First-principles data

W (space group Pm-3n), Cl migration by the interstitial mechanism, under 1 bar each of HCl and H2, as if the solution stayed dilute and no compound formed; PBEsol + harmonic transition-state theory on rescaled r2SCAN geometries and vibrations (remark: not checked against measurements); log₁₀ of the permeability Φ (atoms m⁻¹ s⁻¹) at 100 °C: -87.2; log₁₀ of the permeability Φ (atoms m⁻¹ s⁻¹) at 400 °C: -40.6; log₁₀ of the permeability Φ (atoms m⁻¹ s⁻¹) at 800 °C: -18.9
Mo3Si (space group Pm-3n), He migration by the interstitial mechanism, under 1 bar of He, as if the solution stayed dilute and no compound formed; r2SCAN+rVV10 + harmonic transition-state theory on rescaled r2SCAN geometries and vibrations (remark: not checked against measurements); log₁₀ of the permeability Φ (atoms m⁻¹ s⁻¹) at 100 °C: -64.1; log₁₀ of the permeability Φ (atoms m⁻¹ s⁻¹) at 400 °C: -28.4; log₁₀ of the permeability Φ (atoms m⁻¹ s⁻¹) at 800 °C: -11.8
Ti₃SiC₂ (titanium carbosilicide) (space group No. 194), migration of the O interstitial, at rest O takes a site of C and pushes that atom out, in the fastest direction, within the (001) plane, under 1 bar each of H2O and H2, as if the solution stayed dilute and no compound formed; r2SCAN+rVV10 + harmonic transition-state theory on rescaled r2SCAN geometries and vibrations (remark: not checked against measurements; the lowest interstitial has a host atom off its site, which may take a high barrier to reach; reaching this path from the most stable site may cost more; beyond the dilute limit, so only a formal value); log₁₀ of the permeability Φ (atoms m⁻¹ s⁻¹) at 100 °C: 10.8; log₁₀ of the permeability Φ (atoms m⁻¹ s⁻¹) at 400 °C: 15.1; log₁₀ of the permeability Φ (atoms m⁻¹ s⁻¹) at 800 °C: 17.2
PtAl2 (space group Fm-3m), P migration by the interstitial mechanism, at rest P takes a site of Pt and pushes that atom out, under 1 bar of P2, as if the solution stayed dilute and no compound formed; PBEsol + harmonic transition-state theory on rescaled r2SCAN geometries and vibrations (remark: not checked against measurements; the lowest interstitial has a host atom off its site, which may take a high barrier to reach; in the undisturbed crystal it would dissolve less, bind to vacancies much more strongly and perhaps move faster; reaching this path from the most stable site may cost more; beyond the dilute limit, so only a formal value); log₁₀ of the permeability Φ (atoms m⁻¹ s⁻¹) at 100 °C: 6.6; log₁₀ of the permeability Φ (atoms m⁻¹ s⁻¹) at 400 °C: 11.8; log₁₀ of the permeability Φ (atoms m⁻¹ s⁻¹) at 800 °C: 14.3